Simulation summary

| Compound | Space group | System | Theory | Remark | Result |
|---|---|---|---|---|---|
| Mg<sub>2</sub>Y<sub>2</sub>Cu | C2/c | neutral Cu antisite on the Y site, 30-atom cell | PBEsol | - | electronic DOS in a window of about ±0.4 eV centered on the Fermi energy 0.831 states/eV per atom |
| RuCoAl | F-43m | neutral Ru vacancy, 24-atom cell, from the pure elements | PBEsol | - | formation energy -0.56 eV |
| Ag<sub>3</sub>Al<sub>2</sub>GaS<sub>6</sub> | P31m | - | TPSS | doubtful: this method may have relaxed the cell to another structure than the given one | mean atomic volume 18.9 Å³ per atom |
| Sc<sub>8</sub>AlIn<sub>3</sub>Se<sub>4</sub> | R-3m | - | SevenNet-l3i5 (machine-learned potential) | - | formation energy -0.96 eV per atom |
| WAl<sub>3</sub> | Pmm2 | - | AM05 | - | electronic DOS in a window of about ±0.4 eV centered on the Fermi energy 0.345 states/eV per atom |
| NiAl<sub>2</sub> | C2/m | (100) face, 6.4 Å film | r2SCAN | doubtful | electronic DOS in a window of about ±0.2 eV centered on the Fermi energy 0.464 states/eV per atom |
| HgZn<sub>3</sub>Se<sub>4</sub> | P3m1 | - | PET-OMAD-S (machine-learned potential) | - | formation energy -0.53 eV per atom |
| MgYSn2 | P4/mmm | neutral Mg-on-Sn antisite, 32-atom cell | MS-B86bl | - | electronic DOS in a window of about ±0.4 eV centered on the Fermi energy 0.474 states/eV per atom |
| CaYPt<sub>2</sub> | P4/mmm | - | MS-PBEl | - | electronic DOS in a window of about ±0.2 eV centered on the Fermi energy 0.404 states/eV per atom; avg. Fermi velocity v<sub>F</sub> 8.005 10⁵ m/s |
| Sr<sub>2</sub>Fe<sub>2</sub>OSe<sub>2</sub>F<sub>2</sub> | I4/mmm | (100) face, 8.0 Å film | HSE06 | doubtful: it includes the strain energy of another functional's geometry | γ<sub>surf</sub> 0.96 J/m^2 |
| Pd<sub>4</sub>AgSn | - | (100)-oriented film, about 8 Å thick (on the ordered crystal's own axes), with Au for the outermost Pd | TM | - | workfunction 4.96 eV |
| GeSiC | P1 | Pb incorporated on the Ge sublattice (site 3 of 4), 1 in 8 | r²SCAN+SOC | - | electronic DOS in a window of about ±0.4 eV centered on the Fermi energy 0.129 states/eV per atom |
| Pd9CuBi2 | P4/mmm | neutral He interstitial, 24-atom cell, from the pure elements | PBEsol | - | formation energy 3.33 eV |
| PbCdSn2S4 | Imma | - | PET-OMat-S (machine-learned potential) | - | mean atomic volume 24.5 Å³ per atom |
| CoPd2 | Immm | (001) surface, 12.1 Å film | r2SCAN | - | magnetic moment 0.94 μB/atom |
| Co4Ni3 | P63/m | (0001) surface, 9.9 Å film | PBEsol | - | γ<sub>surf</sub> 2.46 J/m^2 |
| LaPt2AlSi | P4/nmm | neutral Al-on-Pt antisite (5-fold site), 40-atom cell | r2SCAN | - | electronic DOS in a window of about ±0.4 eV centered on the Fermi energy 0.567 states/eV per atom |
| InAlAsSb | P3m1 | (11-20) face, 10.8 Å film | PBEsol | - | E<sub>vac</sub> − E<sub>CBM</sub> 4.00 eV |
| Pt<sub>4</sub>NiCu<sub>11</sub> | Fmmm | Mg incorporated on the Cu sublattice (site 5 of 5), 1 in 22 | PBEsol | - | energy of substitution -0.94 eV |
| rubidium tetracyanoborate (RbBC<sub>4</sub>N<sub>4</sub>) | I4<sub>1</sub>/a | In incorporated on the B sublattice, 1 in 4 | BEEF-vdW | doubtful: it includes the strain energy of another functional's geometry | energy of substitution 2.11 eV |
| CoNi2Te2 | Ibam | - | HSE06 | doubtful: it includes the strain energy of another functional's geometry | formation energy -0.02 eV per atom |
| MgZr<sub>6</sub>Sn | P-6m2 | In incorporated on the Sn sublattice, 1 in 6 | r2SCAN | - | electronic DOS in a window of about ±0.4 eV centered on the Fermi energy 0.886 states/eV per atom |
| Mg<sub>6</sub>ZnAl | P3m1 | - | optB88-vdW | - | electronic DOS in a window of about ±0.4 eV centered on the Fermi energy 0.398 states/eV per atom |
| YCu<sub>4</sub>Ga | Cmmm | neutral Cu vacancy (6-fold site), 36-atom cell, from the pure elements | HSE06 | doubtful: it includes the strain energy of another functional's geometry | formation energy 0.90 eV |